Simulation summary

CdZn2S2Se (space group R3m), (11-20) surface, 9.8 Å film by r²SCAN+D4 -> theoretical VBM–CBM gap 2.2 eV
YFe2GeP (space group I4mm), (100) surface, 7.7 Å film by r2SCAN -> N(E) within ~0.2 eV of EF 0.430 states/eV per atom, spin polarization around the Fermi energy -39.20 %, largest atomic spin magnetic moment 2.580 Bohr magnetons
Sc2Cu2Sn (space group P4/mbm) by r2SCAN -> unit cell dimension a 7.130 Å, c 3.506 Å, mass per unit volume 6.255 g cm⁻³, average nearest-neighbor distance ⟨dNN⟩ 2.651 Å, shortest interatomic distance d_min 2.485 Å
iron difluoride (FeF2), (001) film, film thickness ~10 Å by PBEsol (remark: not the ground state) -> ionization potential (IP) 5.1 eV
MgScZr2 (space group P4mm), (110)-oriented surface, 4.5 Å thick layer by HSE06 -> N(E) within ~0.2 eV of EF 0.890 states/eV per atom
MgTl2SnTe4 (space group I-42m), Al-for-Sn substitution, 1 out of 4 by r²SCAN+SOC (remark: doubtful: it includes the strain energy of another functional's geometry) -> substitutional energy -0.2 eV
AuSn2 (space group C2/c), Al substituting for Sn, 1 in 16 by PBEsol -> substitutional energy 0.1 eV
In3PAsSb (space group P-4m2), neutral missing P atom (site 1 of 2), 24-atom supercell, elemental reference states by PBEsol -> E_form 1.7 eV
TaNi14Zn (space group P4/mmm), neutral Zn-on-Ni antisite (site 5 of 5), 32-atom cell, from the pure elements by r2SCAN -> E_form -0.2 eV
GaAl5P3Sb3 (space group Pmm2) by LAK -> theoretical VBM–CBM gap 0.7 eV
Au12CuIn3 (space group P4/mmm), neutral Cu-on-In antisite (site 1 of 2), 32-atom cell by r2SCAN -> N(E) within ~0.4 eV of EF 0.309 states/eV per atom
PdNi3In6 (space group P3m1), (11-20) surface, 4.4 Å film by PBEsol (remark: doubtful) -> N(E) within ~0.2 eV of EF 0.575 states/eV per atom